Relaxed structures from a DFT study of these cases:
- an O vacancy with added H near the interface of amorphous HfO2 on amorphous Al2O3
- an O vacancy near the interface of amorphous HfO2 on amorphous Al2O3

They can include metastable forms and reference structures, such as a clean host or a free molecule. Learned potentials proposed many of the starting structures, and made any amorphous part.

A periodic cell (Al52HHf40O157, charge +2, net moment 1 μB), relaxed in r2SCAN:
250
Lattice="11 0 0 0 11 0 0 0 23.3476" pbc="T T T"
Al 3.312 7.156 0.017
O 0.756 4.509 0.148
Hf 0.056 6.547 0.23
Hf 1.198 9.489 0.336
Hf 4.694 2.291 0.436
O 9.675 3.075 0.51
O 3.758 5.449 0.537
O 2.427 0.156 0.556
O 7.116 7.256 0.628
Hf 8.175 1.84 0.81
Hf 4.516 9.987 0.976
O 10.064 8.229 1.148
Hf 8.074 8.933 1.085
O 1.748 7.598 1.174
O 4.42 7.826 1.334
O 8.597 10.978 1.495
O 7.483 4.973 1.572
O 0.984 1.92 1.684
Hf 5.365 5.815 1.833
O 6.319 9.819 1.804
O 4.409 1.159 2.022
O 5.071 3.757 1.961
O 10.199 5.646 2.023
Hf 0.073 3.756 2.13
O 0.906 9.832 2.37
O 7.084 1.766 2.659
O 3.465 9.931 2.687
Hf 2.342 0.703 2.755
O 1.662 4.377 3.021
Hf 2.899 7.992 3.061
Hf 10.68 8.291 3.133
O 8.445 9.011 3.171
Hf 8.441 5.252 3.298
O 3.918 6.278 3.331
Hf 7.396 10.875 3.349
O 9.542 3.469 3.523
O 6.604 6.444 3.505
Hf 5.273 2.622 3.651
O 1.197 7.139 3.695
O 3.468 1.808 4.151
O 9.41 6.943 4.195
O 7.087 3.98 4.353
O 8.946 0.547 4.521
O 1.243 0.84 4.458
O 4.492 4.21 4.611
Hf 2.585 5.154 4.561
Hf 7.45 7.919 4.728
O 6.353 9.751 4.738
Hf 8.375 2.513 5.038
O 3.183 8.487 4.991
O 10.767 9.136 4.965
O 6.425 1.586 5.194
Hf 10.744 0.078 5.475
O 1.879 3.513 5.564
Hf 5.708 5.539 5.622
O 7.726 6.061 5.804
O 5.73 7.573 5.856
O 1.293 6.048 6.023
Hf 4.632 9.277 5.985
O 4.162 0.261 6.117
Hf 2.598 1.627 6.075
O 10.019 5.071 6.136
Hf 10.472 7.179 6.083
O 10.282 2.077 6.2
O 8.575 8.601 6.224
O 3.796 5.83 6.466
O 1.412 0.013 6.845
O 8.078 3.157 6.921
O 4.32 2.824 7.023
Hf 0.605 4.122 6.991
Hf 5.646 1.256 7.158
O 0.867 8.216 7.304
O 9.895 10.606 7.441
O 7.707 0.801 7.548
Hf 8.39 5.097 7.495
Hf 2.524 6.95 7.545
O 6.235 5.026 7.555
Hf 7.911 9.816 7.586
O 5.853 10.084 7.73
O 1.59 2.438 7.839
O 3.666 8.686 7.827
O 9.567 6.912 7.878
Hf 9.411 1.79 8.073
O 10.043 3.8 8.429
O 1.456 5.375 8.39
Hf 0.669 9.943 8.351
Hf 4.831 4.038 8.611
O 3.845 0.803 8.696
O 5.971 2.372 8.929
O 3.984 6.038 9.309
Hf 4.249 9.953 9.341
O 0.013 0.814 9.386
O 8.333 9.172 9.383
Hf 2.177 1.706 9.626
O 8.354 5.478 9.575
O 3.134 3.595 9.7
O 2.132 10.339 9.784
Hf 9.412 7.281 9.87
O 1.938 7.427 9.89
O 8.873 2.148 10.021
H 5.86 8.388 10.011
O 0.022 8.628 9.968
Hf 2.035 5.244 10.283
O 0.777 3.696 10.521
Hf 9.57 4.023 10.522
O 5.83 10.835 10.466
O 5.573 3.998 10.797
Hf 5.601 1.866 10.859
Hf 4.617 7.017 10.934
O 10.601 5.996 10.969
O 3.719 8.798 11.08
Hf 7.344 9.668 11.145
O 3.718 1.536 11.238
Hf 10.215 0.889 11.307
Hf 1.529 8.971 11.434
O 8.424 7.889 11.527
O 1.288 1.438 11.616
O 8.256 0.294 11.785
O 3.174 6.034 11.937
O 8.263 4.391 12.049
O 6.235 6.466 11.993
O 10.186 2.728 12.148
Al 6.541 4.684 12.066
O 10.959 10.125 12.103
Al 0.899 3.174 12.24
Al 2.762 1.223 12.734
O 6.47 2.089 12.681
Al 10.772 6.266 12.752
O 1.113 7.473 12.828
O 0.742 4.804 13.043
Al 7.54 7.311 13
O 6.835 9.08 13.001
O 2.148 10.419 13.156
Al 8.122 1.354 13.361
O 2.279 2.915 13.359
O 9.107 6.298 13.53
O 4.254 0.633 13.632
Al 2.735 6.62 13.628
O 9.823 0.741 13.677
O 6.595 4.596 13.852
O 3.562 8.2 13.936
Al 0.329 10.676 13.887
Al 8.385 4.539 13.997
Al 5.617 1.555 14.194
O 8.628 2.807 14.321
Al 3.592 10.011 14.259
O 4.38 5.874 14.41
O 7.013 0.477 14.512
Al 1.557 4.094 14.68
O 6.775 7.282 14.728
Al 6.832 9.716 14.678
O 0.886 1.198 14.855
Al 10.233 2.121 14.918
Al 4.907 7.534 14.997
Al 5.384 4.625 15.117
O 1.965 5.846 15.072
O 10.83 9.627 15.207
O 10.842 3.831 15.286
O 5.174 9.483 15.273
O 5.209 2.823 15.362
O 8.229 9.175 15.609
O 8.427 5.205 15.787
O 3.048 10.785 15.76
Al 8.208 7.303 15.912
Al 2.195 1.334 16.044
O 2.403 3.189 15.989
O 9.983 7.075 16.197
O 9.665 1.206 16.323
Al 10.25 5.184 16.428
Al 9.324 10.407 16.363
Al 0.064 8.446 16.507
O 4.318 7.333 16.655
Al 2.281 6.257 16.822
O 5.852 4.893 16.863
Al 4.333 10.307 17
Al 5.505 2.409 17.137
O 5.291 0.736 17.238
O 1.634 7.92 17.151
O 7.25 2.843 17.333
Al 7.641 4.647 17.32
O 0.73 5.496 17.342
O 7.356 7.176 17.487
Al 8.514 1.651 17.56
O 10.351 9.685 17.633
O 8.014 10.97 17.601
O 2.492 1.542 17.746
Al 2.547 3.383 17.786
Al 5.61 7.628 17.811
O 9.586 4.365 17.916
O 3.203 5.173 17.897
O 5.532 9.35 18.015
O 2.962 10.072 18.2
O 4.42 3.161 18.405
Al 4.917 4.979 18.453
Al 2.12 8.658 18.691
Al 6.89 10.239 18.707
O 1.172 3.54 18.944
Al 0.163 5.045 19.026
O 9.122 2.052 19.133
O 7.618 5.119 19.058
O 5.327 6.587 19.174
Al 10.698 10.376 19.238
Al 2.689 0.506 19.257
Al 8.01 6.964 19.274
O 9.735 6.867 19.496
O 7.657 8.851 19.517
O 0.86 0.634 19.554
Al 8.822 3.838 19.585
O 0.683 8.987 19.677
O 3.072 7.92 19.942
O 1.128 6.255 19.954
O 6.707 0.433 20.086
Al 1.005 2.307 20.199
O 2.76 1.996 20.285
O 5.367 4.437 20.267
Al 3.989 3.212 20.391
O 9.452 10.783 20.393
Al 8.269 1.282 20.539
O 10.275 4.23 20.537
Al 0.009 7.552 20.451
O 3.789 10.646 20.541
Al 2.697 6.31 20.777
O 7.857 3.051 20.884
Al 5.723 6.093 20.986
O 7.276 6.969 21.017
O 2.995 4.534 21.125
Al 3.988 8.892 21.144
Al 7.255 8.712 21.227
Al 5.292 0.312 21.26
O 5.079 2.247 21.428
O 5.672 9.379 21.553
Al 6.393 3.494 21.653
O 4.328 6.972 21.723
O 0.482 2.412 21.911
Al 9.554 10.628 22.137
O 0.076 8.089 22.165
O 8.479 1.006 22.321
Al 10.377 3.868 22.341
O 6.375 5.101 22.426
O 1.943 6.348 22.426
O 8.402 9.306 22.444
O 9.447 5.541 22.72
O 3.118 8.969 22.783
Al 2.511 4.562 22.898
O 0.088 10.958 22.898
O 5.17 0.398 23.044
O 2.825 2.797 23.236
Al 1.348 1.545 23.284
O 6.628 2.728 23.315
Al 7.776 5.739 23.309

A periodic cell (Al52HHf40O157, charge +2, net moment 1 μB), relaxed in r2SCAN:
250
Lattice="11 0 0 0 11 0 0 0 23.3476" pbc="T T T"
Al 3.298 7.156 0.054
O 0.735 4.498 0.159
Hf 0.046 6.535 0.259
Hf 1.178 9.473 0.336
Hf 4.669 2.248 0.441
O 9.649 3.077 0.517
O 2.416 0.134 0.591
O 3.746 5.439 0.557
O 7.096 7.244 0.644
Hf 8.149 1.837 0.81
Hf 4.474 9.982 1.047
Hf 8.051 8.926 1.068
O 1.746 7.603 1.222
O 10.038 8.213 1.155
O 4.392 7.815 1.389
O 8.574 10.973 1.484
O 7.469 4.964 1.599
O 0.943 1.897 1.689
Hf 5.366 5.771 1.821
O 6.302 9.805 1.798
O 4.398 1.089 2.038
O 5.049 3.709 1.96
O 10.173 5.613 2.035
Hf 0.027 3.725 2.125
O 0.851 9.885 2.353
O 7.063 1.752 2.655
Hf 2.289 0.671 2.77
O 3.434 9.878 2.826
O 1.659 4.357 2.958
Hf 2.894 7.933 3.146
Hf 10.648 8.364 3.135
O 8.436 9.021 3.163
Hf 8.452 5.262 3.335
Hf 7.377 10.864 3.341
O 3.928 6.232 3.368
O 9.522 3.462 3.547
O 6.586 6.443 3.5
Hf 5.251 2.55 3.649
O 1.145 7.194 3.698
O 3.406 1.808 4.129
O 9.427 6.979 4.182
O 7.057 3.963 4.344
O 8.921 0.522 4.516
O 1.212 0.801 4.473
Hf 2.589 5.008 4.514
O 4.494 4.155 4.567
Hf 7.467 7.932 4.727
O 6.297 9.712 4.673
Hf 8.347 2.485 5.046
O 10.755 9.144 4.998
O 6.407 1.554 5.207
O 3.176 8.186 5.238
Hf 10.704 0.088 5.513
Hf 5.775 5.519 5.464
O 1.786 3.475 5.56
O 7.797 6.018 5.679
O 5.749 7.529 5.866
O 1.371 6.03 5.951
Hf 4.666 9.283 5.996
O 4.118 0.219 6.081
Hf 2.558 1.599 6.074
Hf 10.521 7.216 6.083
O 10.242 2.047 6.188
O 10.093 5.129 6.164
O 8.535 8.639 6.232
O 3.876 5.536 6.561
O 4.234 2.756 6.847
O 1.393 0.012 6.886
O 8.123 3.188 6.903
Hf 0.658 4.208 7.071
Hf 5.593 1.236 7.225
Hf 2.661 7.018 7.284
O 0.917 8.214 7.312
O 6.31 5.023 7.409
Hf 8.423 5.13 7.459
O 9.894 10.618 7.45
O 7.683 0.835 7.613
Hf 7.929 9.844 7.641
O 5.866 10.078 7.655
O 3.682 8.716 7.845
O 1.573 2.476 7.859
O 9.565 6.982 7.87
Hf 9.409 1.828 8.082
Hf 4.67 4.192 8.201
O 10.059 3.865 8.439
O 1.471 5.604 8.421
Hf 0.659 9.94 8.396
O 3.891 0.818 8.689
O 5.874 2.597 8.805
O 3.877 6.099 9.168
O 10.97 0.826 9.4
O 8.482 9.303 9.435
Hf 4.279 9.924 9.424
O 8.308 5.55 9.534
Hf 2.137 1.659 9.645
O 3.264 3.541 9.577
H 6.602 6.069 9.739
O 2.115 10.438 9.793
Hf 9.474 7.365 9.888
O 8.836 2.221 10.001
O 0.24 8.505 9.992
O 5.812 8.537 10.081
Hf 2.231 5.11 10.208
O 5.814 0.042 10.448
O 0.896 3.664 10.495
Hf 9.503 4.088 10.544
Hf 5.444 2.094 10.746
Hf 4.764 6.982 10.791
O 5.435 4.154 10.946
O 3.428 8.604 10.891
O 10.524 5.984 10.989
Hf 7.252 9.704 11.103
O 3.606 1.592 11.242
Hf 10.134 0.938 11.318
O 8.417 7.918 11.507
Hf 1.47 9.059 11.564
O 1.211 1.433 11.669
O 8.217 0.355 11.787
O 3.129 6.057 11.82
O 10.159 2.815 12.104
O 8.197 4.449 12.053
O 6.203 6.515 12.135
O 10.873 10.165 12.133
Al 0.881 3.204 12.235
Al 6.474 4.736 12.181
O 6.377 2.144 12.616
Al 2.7 1.257 12.757
Al 10.745 6.27 12.753
O 1.081 7.487 12.808
Al 7.543 7.378 13.005
O 6.863 9.141 13.009
O 0.708 4.817 13.061
O 2.091 10.435 13.193
Al 8.047 1.407 13.322
O 2.249 2.947 13.371
O 4.191 0.65 13.626
O 9.093 6.33 13.552
Al 2.75 6.612 13.558
O 9.783 0.819 13.665
O 6.583 4.596 13.943
O 3.547 8.22 13.896
Al 0.254 10.738 13.904
Al 8.367 4.587 14.03
Al 5.554 1.607 14.129
O 8.592 2.849 14.299
Al 3.567 10.03 14.279
O 4.359 5.876 14.373
O 6.949 0.54 14.495
Al 1.515 4.13 14.685
O 6.759 7.325 14.741
Al 6.803 9.775 14.674
O 0.846 1.232 14.87
Al 10.181 2.166 14.92
O 1.958 5.881 15.046
Al 4.893 7.546 14.962
Al 5.326 4.626 15.147
O 10.784 9.668 15.214
O 10.801 3.867 15.303
O 5.143 9.512 15.268
O 5.149 2.813 15.382
O 8.186 9.225 15.63
O 8.415 5.234 15.817
O 3.028 10.819 15.778
Al 8.177 7.348 15.925
O 2.36 3.218 15.996
Al 2.159 1.364 16.052
O 9.953 7.118 16.217
O 9.622 1.24 16.323
Al 10.225 5.223 16.448
Al 9.29 10.44 16.382
Al 0.042 8.483 16.511
O 4.283 7.329 16.622
Al 2.278 6.289 16.799
O 5.812 4.914 16.877
Al 4.301 10.323 17.019
Al 5.476 2.4 17.153
O 1.611 7.948 17.155
O 5.285 0.726 17.349
O 7.216 2.87 17.337
Al 7.599 4.68 17.329
O 0.721 5.527 17.341
O 7.322 7.179 17.494
O 7.986 0 17.617
Al 8.481 1.68 17.567
O 10.331 9.717 17.641
O 2.476 1.563 17.753
Al 2.521 3.408 17.788
Al 5.568 7.615 17.796
O 9.584 4.401 17.948
O 3.179 5.19 17.892
O 5.489 9.334 18.007
O 2.93 10.082 18.216
O 4.393 3.175 18.421
Al 4.883 4.984 18.467
Al 2.09 8.667 18.709
Al 6.824 10.272 18.69
O 1.158 3.557 18.955
Al 0.147 5.054 19.024
O 9.09 2.076 19.14
O 7.588 5.135 19.069
O 5.285 6.592 19.178
Al 10.673 10.392 19.246
Al 2.663 0.52 19.266
Al 7.979 6.99 19.274
O 9.698 6.9 19.524
O 7.621 8.881 19.498
O 0.834 0.651 19.556
Al 8.798 3.861 19.598
O 0.652 9 19.695
O 1.095 6.259 19.983
O 3.034 7.925 19.968
O 6.675 0.444 20.103
Al 0.98 2.321 20.208
O 2.733 2.002 20.302
O 5.34 4.442 20.293
Al 3.963 3.215 20.406
O 9.429 10.802 20.399
Al 8.239 1.295 20.541
Al 10.982 7.564 20.471
O 10.257 4.233 20.551
O 3.749 10.649 20.562
Al 2.666 6.314 20.805
O 7.83 3.066 20.899
Al 5.701 6.104 20.997
O 7.244 6.991 21.011
O 2.967 4.534 21.148
Al 7.235 8.736 21.204
Al 3.962 8.893 21.163
Al 5.262 0.299 21.273
O 5.045 2.246 21.457
O 5.649 9.38 21.537
Al 6.363 3.5 21.668
O 4.304 6.972 21.745
O 0.462 2.41 21.923
Al 9.538 10.642 22.14
O 0.082 8.091 22.193
O 8.459 1.015 22.325
Al 10.362 3.868 22.345
O 6.364 5.109 22.447
O 8.387 9.31 22.436
O 1.927 6.345 22.466
O 9.437 5.548 22.737
O 3.109 8.965 22.817
Al 2.493 4.551 22.921
O 0.084 10.957 22.893
O 5.134 0.358 23.062
Al 1.323 1.527 23.292
O 6.596 2.719 23.325
O 2.801 2.78 23.261
Al 7.77 5.729 23.336

A periodic cell (Al52HHf40O157, charge +2, net moment 1 μB), relaxed in r2SCAN:
250
Lattice="11 0 0 0 11 0 0 0 23.3476" pbc="T T T"
Al 7.825 5.723 0.003
Al 3.358 7.169 0.022
O 0.802 4.52 0.152
Hf 0.094 6.554 0.268
Hf 1.237 9.507 0.34
Hf 4.725 2.292 0.445
O 2.46 0.17 0.538
O 9.706 3.076 0.511
O 3.813 5.456 0.519
O 7.162 7.261 0.594
Hf 8.203 1.84 0.819
Hf 4.548 9.995 0.986
Hf 8.102 8.939 1.089
O 1.791 7.612 1.163
O 10.084 8.223 1.163
O 4.46 7.831 1.337
O 8.632 10.978 1.474
O 7.499 4.972 1.594
O 1.027 1.94 1.679
O 6.349 9.824 1.808
Hf 5.381 5.816 1.865
O 4.438 1.149 2.017
O 5.085 3.755 1.959
O 10.214 5.631 2.014
Hf 0.103 3.763 2.156
O 0.913 9.864 2.353
O 7.094 1.763 2.628
O 3.469 9.934 2.669
Hf 2.368 0.716 2.762
O 1.677 4.412 3.037
Hf 2.916 7.996 3.07
Hf 10.684 8.352 3.158
O 8.464 9.031 3.175
Hf 8.463 5.259 3.332
O 3.929 6.279 3.331
Hf 7.406 10.887 3.371
O 9.568 3.472 3.533
O 6.624 6.462 3.496
Hf 5.299 2.627 3.658
O 1.193 7.183 3.69
O 3.491 1.821 4.143
O 9.438 6.958 4.186
O 7.105 3.971 4.342
O 1.264 0.854 4.449
O 8.975 0.557 4.5
O 4.518 4.218 4.613
Hf 2.615 5.156 4.6
Hf 7.474 7.924 4.734
O 6.382 9.755 4.756
Hf 8.399 2.512 5.044
O 3.212 8.51 4.973
O 10.786 9.159 4.994
O 6.454 1.562 5.153
Hf 10.773 0.107 5.49
O 1.9 3.511 5.563
Hf 5.722 5.545 5.637
O 7.749 6.048 5.769
O 5.764 7.578 5.868
O 1.321 6.048 6.039
Hf 4.646 9.27 6.01
O 4.177 0.252 6.087
Hf 2.625 1.628 6.092
O 10.041 5.073 6.118
Hf 10.518 7.176 6.087
O 10.294 2.088 6.196
O 8.598 8.589 6.228
O 3.812 5.857 6.462
O 1.413 0.022 6.844
O 8.092 3.163 6.913
O 4.338 2.811 7.001
Hf 0.62 4.122 6.994
Hf 5.657 1.245 7.144
O 0.914 8.202 7.326
O 9.888 10.614 7.438
O 7.718 0.809 7.493
O 6.263 4.997 7.528
Hf 8.413 5.102 7.485
Hf 2.552 6.94 7.629
Hf 7.906 9.823 7.561
O 5.857 10.105 7.722
O 1.595 2.44 7.827
O 3.702 8.677 7.849
O 9.601 6.905 7.869
Hf 9.407 1.798 8.076
O 10.052 3.807 8.424
O 1.47 5.35 8.399
Hf 0.636 9.928 8.355
Hf 4.869 4.02 8.622
O 3.823 0.798 8.657
O 5.986 2.325 8.92
O 4.104 5.92 9.289
O 0.007 0.839 9.37
O 8.274 9.17 9.361
Hf 4.234 9.97 9.362
O 8.349 5.481 9.546
Hf 2.179 1.685 9.604
O 3.15 3.538 9.681
O 2.111 10.329 9.757
Hf 9.414 7.319 9.86
O 10.958 8.696 9.932
O 8.85 2.162 10.004
O 2.21 7.316 9.983
H 5.759 8.412 9.981
Hf 2.117 5.226 10.276
O 5.838 10.846 10.433
Hf 9.557 4.047 10.51
O 0.752 3.767 10.553
O 5.589 3.952 10.778
Hf 5.608 1.857 10.857
Hf 4.43 7.098 10.89
O 10.525 6.036 11.002
Hf 7.316 9.666 11.129
O 3.72 1.496 11.223
O 3.713 8.954 11.179
Hf 10.218 0.867 11.283
Hf 1.512 8.907 11.346
O 8.358 7.879 11.504
O 1.278 1.456 11.595
O 8.258 0.277 11.776
O 8.218 4.432 12.033
Al 6.487 4.753 12.021
O 3.195 5.939 12.013
O 6.112 6.51 11.967
O 10.148 2.706 12.13
O 10.964 10.123 12.1
Al 0.858 3.182 12.236
Al 2.746 1.218 12.713
O 6.481 2.063 12.679
Al 10.73 6.276 12.763
O 1.105 7.45 12.829
Al 7.452 7.322 12.963
O 6.799 9.095 13.001
O 0.625 4.775 13.112
O 2.125 10.45 13.186
Al 8.127 1.35 13.344
O 2.246 2.922 13.354
O 4.249 0.634 13.624
O 9.048 6.329 13.552
Al 2.701 6.616 13.636
O 9.809 0.732 13.695
O 6.545 4.595 13.824
Al 8.343 4.543 13.935
Al 0.33 10.674 13.865
O 3.53 8.197 13.973
Al 5.619 1.543 14.17
Al 3.568 10.019 14.246
O 8.622 2.823 14.309
O 7.015 0.482 14.529
O 4.325 5.864 14.466
Al 1.514 4.086 14.679
O 6.73 7.28 14.725
Al 6.816 9.722 14.67
O 0.866 1.21 14.867
Al 10.217 2.118 14.918
Al 4.875 7.526 15.006
Al 5.331 4.595 15.085
O 1.904 5.846 15.085
O 10.825 9.64 15.212
O 5.165 9.492 15.298
O 5.201 2.788 15.373
O 10.823 3.816 15.376
O 8.224 9.168 15.584
O 8.42 5.195 15.775
O 3.065 10.81 15.763
Al 8.198 7.311 15.853
Al 2.187 1.341 16.028
O 2.397 3.203 15.986
O 9.973 7.088 16.184
O 9.654 1.208 16.325
Al 9.329 10.404 16.332
Al 10.238 5.235 16.393
Al 0.061 8.461 16.505
O 4.308 7.335 16.674
O 5.822 4.893 16.838
Al 2.24 6.254 16.815
Al 4.34 10.283 16.988
Al 5.475 2.368 17.141
Al 7.564 4.6 17.216
O 1.621 7.918 17.156
O 7.226 2.824 17.327
O 5.301 0.7 17.352
O 0.674 5.517 17.382
Al 8.488 1.619 17.542
O 7.382 7.183 17.475
O 10.343 9.691 17.636
O 7.994 10.953 17.561
O 2.485 1.548 17.735
Al 2.515 3.377 17.782
Al 5.621 7.615 17.794
O 3.155 5.172 17.89
O 9.531 4.412 17.963
O 5.528 9.322 18.035
O 2.968 10.072 18.19
O 4.405 3.174 18.387
Al 4.861 4.984 18.406
Al 2.142 8.657 18.687
Al 6.858 10.272 18.68
O 1.135 3.55 18.944
O 7.768 5.098 18.967
O 9.139 2.025 19.103
Al 0.19 5.105 19.089
O 5.354 6.546 19.137
Al 2.718 0.511 19.242
Al 8.099 7.102 19.213
Al 10.722 10.386 19.234
O 9.805 6.866 19.481
O 7.724 8.918 19.489
O 0.891 0.637 19.56
Al 8.886 3.755 19.62
O 0.709 8.997 19.676
O 3.116 7.931 19.929
O 1.18 6.28 19.985
O 6.727 0.448 20.072
Al 1.042 2.305 20.205
O 5.477 4.423 20.207
O 2.796 2.021 20.253
Al 4.048 3.215 20.366
O 9.492 10.794 20.404
Al 8.293 1.25 20.539
Al 0.057 7.575 20.48
O 3.815 10.664 20.53
O 10.292 4.252 20.553
Al 2.762 6.334 20.788
O 7.884 3.026 20.869
O 7.312 6.987 20.894
Al 5.773 6.093 20.963
O 3.088 4.556 21.101
Al 4.025 8.91 21.134
Al 7.297 8.727 21.202
Al 5.319 0.323 21.256
O 5.116 2.256 21.415
O 5.714 9.389 21.508
Al 6.437 3.489 21.66
O 4.386 6.979 21.703
O 0.519 2.431 21.907
O 0.115 8.099 22.183
Al 9.58 10.635 22.157
O 8.491 1.004 22.318
Al 10.421 3.885 22.372
O 6.465 5.116 22.377
O 1.996 6.351 22.425
O 8.436 9.3 22.432
O 9.488 5.55 22.726
O 3.168 8.974 22.773
Al 2.56 4.575 22.892
O 0.12 10.971 22.895
O 5.205 0.398 23.035
O 2.866 2.808 23.215
Al 1.385 1.559 23.286
O 6.656 2.741 23.312
